r2SCAN+rVV10 run on Cs2RbFeF6 (space group Fm-3m) finished: maximum local spin moment = 4.173 μ_B
HLE16 run on Ga2SSe2 (space group I4_1md), Ge_Ga, substituted fraction x = 1/12 finished: maximum local spin moment = 0.191 μ_B